compound, symmetry, functional, remark, v_t (polycrystal) [km s⁻¹], Debye temperature (elastic) [K]
AuCuInGaTeSe3, P1, PET-OMat-S (machine-learned potential), -, 1.602, 178.7
MgZn2In2Se6, "P1, No. 1", PET-OMat-S+D3(BJ) (machine-learned potential), -, 1.931, 216.8
Rh3NiGa2, P-3m1, HISS, -, 3.187, 448.5
Sc6Co3RuNi2, "I4mm, No. 107", SevenNet-l3i5 (machine-learned potential), -, 2.430, 325.5
LiCu2VS3Se, Cm, HSEsol, -, 1.992, 237.0
TaNbV, "Imma, No. 74", PET-OMAD-S (machine-learned potential), -, 1.868, 248.2
W2CoIr3, R-3m, GGA-PBEsol, not the ground state, 2.848, 390.1
Ba4AsBr4Cl, "Immm, No. 71", GGA-PBEsol, -, 1.634, 161.8
Cd5S3Te2, "C2, No. 5", GGA-PBEsol, -, 1.721, 189.7
Ga2TaNbO8, "Cm, No. 8", SevenNet-l3i5+D3(BJ) (machine-learned potential), -, 3.132, 448.5
MoRh2, Immm, GGA-PBEsol, -, 3.411, 470.3
HfTi3Ge2, "Fmm2, No. 42", PET-OMat-S (machine-learned potential), -, 3.328, 425.1
Co2InB2, "Cmmm, No. 65", HSE, -, 3.006, 465.8
Y2NiSi, "Amm2, No. 38", HSE, -, 2.826, 337.7
BaSr2SnO, P4/mmm, r²SCAN, -, 2.590, 276.4
CdHgSeS, "Cc, No. 9", MACE-MPA-0+D3(BJ) (machine-learned potential), -, 1.343, 149.9
Ir2SiGe3, "Pm, No. 6", PET-OMat-S (machine-learned potential), -, 2.414, 312.1
KH2SI, "Pmma, No. 51", GGA-PBEsol, -, 1.250, 136.1
Sr6SeTe5, "C2/m, No. 12", GGA-PBEsol, -, 2.154, 217.5
CsNa2TlCl4, "P2/m, No. 10", GGA-PBEsol, -, 1.582, 172.4
InGa4Al2P7, "R3m, No. 160", GGA-PBEsol, -, 3.519, 422.6
BaRhCoSb2, "I-4m2, No. 119", GGA-PBEsol, -, 1.923, 225.6
MgCd3SeTe3, "Pmm2, No. 25", GGA-PBEsol, -, 1.617, 170.2
Ba2Ag2Bi2Se5S, Pm, GGA-PBEsol, -, 1.808, 198.3